r2SCAN+rVV10 predicts that Fe4 Pt5 (I4/mmm) has a density of states N(E) averaged over approximately EF ± 0.4 eV of 0.777 states/eV per atom, a spin polarization near the Fermi level of -55.17 % and a maximum spin magnetic moment on a single atom of 3.336 Bohr magnetons.
PBEsol predicts that a neutral Ag vacancy (next to 6 Ag, 3 In and 5 Mg) in Mg2Ag3In (Cmmm) (36-atom cell) has a density of states N(E) averaged over approximately EF ± 0.4 eV of 0.246 states/eV per atom.
PBEsol gives a neutral Pt monovacancy in Pt1 Rh3 (Pm-3m) (supercell of 32 atoms) a density of states N(E) averaged over approximately EF ± 0.4 eV of 1.489 states/eV per atom.
r2SCAN+D3(BJ) gives a neutral Pt monovacancy (site 3 of 4) in Pt4 S1 Se9 V1 (P3m1) (supercell of 45 atoms) a density of states N(E) averaged over approximately EF ± 0.4 eV of 0.427 states/eV per atom, a spin polarization near the Fermi level of 32.65 %, a net spin magnetic moment per cell of 3.914 Bohr magnetons and a maximum spin magnetic moment on a single atom of 1.679 Bohr magnetons.
HSE06 predicts that Fe substituting for Ta in TaPtS2Se2 (P3m1) (1 in 4) has a density of states N(E) averaged over approximately EF ± 0.4 eV of 0.141 states/eV per atom.
r2SCAN gives Co8Ge (I4/mmm) a density of states N(E) averaged over approximately EF ± 0.4 eV of 0.766 states/eV per atom, a spin polarization near the Fermi level of -62.99 % and a maximum spin magnetic moment on a single atom of 1.867 Bohr magnetons.
rSCAN gives a neutral Sr vacancy in Sr2Pt3PdAl4 (P-4m2) (30-atom cell) a density of states N(E) averaged over approximately EF ± 0.4 eV of 0.440 states/eV per atom.
PBEsol predicts that a Co-on-Fe substitution (14-fold site) in Al2 Fe3 Ga1 (P4/mmm) (on 1 of 12 sublattice sites) has a density of states N(E) averaged over approximately EF ± 0.4 eV of 1.071 states/eV per atom, a net spin magnetic moment per cell of 7.226 Bohr magnetons and a maximum spin magnetic moment on a single atom of 0.920 Bohr magnetons.
r2SCAN gives neutral antisite Hf on the Ge sublattice in Ge1 Hf1 Ir1 (P6_3mc) (supercell of 36 atoms) a density of states N(E) averaged over approximately EF ± 0.4 eV of 0.481 states/eV per atom.
r2SCAN predicts that a Mn-on-Al substitution in L12 Ni3Al (on 1 of 8 sublattice sites) has a density of states N(E) averaged over approximately EF ± 0.4 eV of 0.619 states/eV per atom, a spin polarization near the Fermi level of -44.07 %, a net spin magnetic moment per cell of 12.41 Bohr magnetons and a maximum spin magnetic moment on a single atom of 3.690 Bohr magnetons.
BEEF-vdW gives In substituting for Ge (9-fold site) in Y5Ge3 (Fmmm) (1 in 12) a density of states N(E) averaged over approximately EF ± 0.4 eV of 0.993 states/eV per atom.
r2SCAN predicts that a neutral Ni vacancy (4-fold site) in Ni2HfGe2 (P4/nmm) (40-atom cell) has a density of states N(E) averaged over approximately EF ± 0.4 eV of 0.407 states/eV per atom.
PBEsol predicts that neutral antisite Hf on the Ti sublattice in Hf1 Nb1 O8 Ti2 (Immm) (supercell of 36 atoms) has a density of states N(E) averaged over approximately EF ± 0.4 eV of 0.435 states/eV per atom, a spin polarization near the Fermi level of 27.25 %, a net spin magnetic moment per cell of 2.357 Bohr magnetons and a maximum spin magnetic moment on a single atom of 0.270 Bohr magnetons.
r2SCAN predicts that rutile RuO2 has a density of states N(E) averaged over approximately EF ± 0.4 eV of 0.606 states/eV per atom.
rMS-RPBEl gives In1 Pd2 Sb1 (P-6m2) a density of states N(E) averaged over approximately EF ± 0.4 eV of 0.457 states/eV per atom.
PBEsol predicts that a Ni-on-Pd substitution (site 1 of 2) in Co1 Pd1 (P-6m2) (doped with 6.25% nickel) has a density of states N(E) averaged over approximately EF ± 0.4 eV of 1.087 states/eV per atom, a spin polarization near the Fermi level of -60.86 %, a net spin magnetic moment per cell of 34.06 Bohr magnetons and a maximum spin magnetic moment on a single atom of 1.987 Bohr magnetons.